Computed values

anatase titanium(IV) oxide, point defect Zn_{Ti}, with the pure elements as reservoirs | r²SCAN with HSE06 band edges (remark: not checked against measurements) | formation energy with Fermi level in mid gap 7.68 eV | most stable charge with Fermi level in mid gap -2 e
β-trisilicon tetranitride, Si_{N}–Ge_{Si}, charge +3, Cs symmetry, local vibrational mode: the 3rd highest of 4, mostly of atoms other than the defect's Si, in a phonon gap | RPBE at r²SCAN's lattice (remark: its lab check passed, but had no case like this; may lie within the host's longitudinal optical band) | harmonic wavenumber 775 cm-1
Pt(111)/amorphous ZrO₂/Pt(111) stack, Zr atom (bonded to 5 O at 2.01 to 2.46 Å and 1 Pt at 2.67 Å; 2.5 Å into the amorphous ZrO2 from the electrode's outer plane) in a stack | LAK ΔSCF on r²SCAN geometries (remark: atoms' shifts narrowly missed their lab check; one small model of the interface; the shift's zero is unsure by a few tenths of an eV) | core-level Zr 3d binding-energy shift (relative to the mean line 3 to 5.5 Å from the metal in the amorphous ZrO2) -0.19 eV
gaseous Mo(MeCp)2, name: bis(methylcyclopentadienyl)molybdenum | ωB97X-D3(BJ) | shortest Mo-C distance (center to ligand) 2.244 Å | longest Mo-C distance (center to ligand) 2.341 Å | MeCp-Mo-MeCp angle 179 degrees